r²SCAN predicts that an In atom (bonded to 5 O; to 4 O without the defect; 3.37 Å from the defect) at an O vacancy (charge +2; the missing O was bonded to 2 In and 1 Zn; nearest metals In at 2.2 Å, Zn at 2.5 Å, Ga at 2.9 Å, In at 3.4 Å and Zn at 3.5 Å) in amorphous phase of InGaZnO4 (3 K/ps quench) (remark: such values missed their lab check, which had only other elements; a learned potential made the glass; the sign means little, as η is near 1) has a ¹¹⁵In quadrupolar coupling constant C_Q of -304 MHz and an EFG asymmetry parameter η of 0.98.